PBEsol ΔSCF on r²SCAN+rVV10 geometries gives a surface Ni atom (bonded to 4 Si, and to C and Ni of the adsorbate; 0.3 Å above the adsorbate-free surface's top heavy atom) beside reacted Ni(CO)4 (split into C3NiO3 (on Ni and Si) and CO (on Ni)) on NiSi(010) (clean surface, Pnma indexing, b = shortest axis) (coverage 0.89 × 10¹⁴ cm⁻²) (remark: its lab check passed, but had no case like this; the thin slab distorts; the surface is metastable, as it has a lower form; other products may be lower) a binding energy offset of the nickel 2p3/2 photoemission peak from the substrate's own peak of -0.18 eV. PBEsol ΔSCF on r²SCAN+rVV10 geometries predicts that a Ni atom (bonded to 4 P) of gaseous tetrakis(trifluorophosphine)nickel (Ni(PF3)4) (isolated molecule) (remark: its lab check passed, but lacked some of these elements; less sure for a transition metal in a compound) has a Ni 2p3/2 CLS relative to Ni coordinated to 4 C in an isolated Ni(CO)₄ molecule of 0.06 eV.